As measured, unstrained TiN (rock-salt (B1), Fm-3m) has a band gap of 0 eV (a metal, no gap). HSE06 gives rock-salt TiN (Fm-3m) (-1.2% biaxial strain in the (111) plane) a theoretical E_gap of 0.00 eV.
r²SCAN+SOC gives Zn₅Pb₂S₅Te₂ (R3m) a theoretical E_gap of 0.00 eV.
optPBE-vdW gives Fr2K2OCl2 (I4/mmm) a theoretical E_gap of 0.86 eV.
DD-RSH-CAM predicts that CdPb₂S₃ (Immm) has a theoretical E_gap of 1.18 eV.
r²SCAN+SOC predicts that Zn₅Pt (P2/m) has a theoretical E_gap of 0.00 eV.
HISS predicts that Y6AlGaN2 (Fm-3m) (+6.75% shear strain between [110] and [001]) has a theoretical E_gap of 0.00 eV.
HSE06 gives Ag₂KSbSe₃S (Cm) a theoretical E_gap of 1.26 eV.
vdW-DF-C09 gives ScCo2Sn (Fm-3m) (at 20 GPa) a theoretical E_gap of 0.00 eV.